Simulation summary

Task: estimate the rev-vdW-DF2 result for solid Zr2(C6H15NSi)2(NMe2)4 (C6H15NSi has SMILES CC(C)(C)[Si](C)(C)[N-2]) (crystal of discrete molecules packed in P21/c, 2 f.u. in the primitive cell).
Answer: mean Zr–N bond distance 2.072 Å, mean bridged Zr-Zr distance 3.105 Å, shortest intermolecular H···H distance 2.20 Å, intermolecular d_min(C···H) 2.88 Å and shortest intermolecular C···C distance 3.65 Å